ZrSnO₄ in Pnc2 by r2SCAN0 => computed lowest direct band-gap energy E_dir 5.974 eV
SnSi₃CGe₃ in Cm, -0.75% (001) biaxial strain by DFT (PBE) => strain energy 1.015 meV/atom, mean in-plane stress (negative in compression) -1.093 GPa
AuCu7O4 in C2/m by PBE+D4 (remark: doubtful: the gap is so narrow that the bands may be inverted) => m_e* 1.56 m_e
TaVRu₂ in P4/mmm, -2.25% (001) biaxial strain by r2SCAN meta-GGA => cell parameter a 2.877 Å, lattice parameter c 6.910 Å, mass per unit volume 12.60 g/cm^3, ⟨d_NN⟩ 2.600 Å, d_min(Ru–first shell) 2.526 Å, ε_⊥ (normal to the (001) plane) 2.554 %
K₂VCS in P6̄m2 by r2SCAN meta-GGA => magnetization M 0.32 μB/atom
lithium indium telluride (LiInTe₂) in I4/mcm by DFT (PBE) => m_e* 0.22 m_e
Ba₂ScNbO₆ in P4/mmm, +3% strain applied along the [110] axis by DFT (PBEsol) (remark: doubtful: two programs disagree under PBEsol) => hole effective mass (harmonic mean over directions) 0.783 m_e
Sr₂ZnBi₂ in Ibam by DFT (PBE) => D(E) averaged from about 0.2 eV below to about 0.2 eV above E_F 0.077 states/eV per atom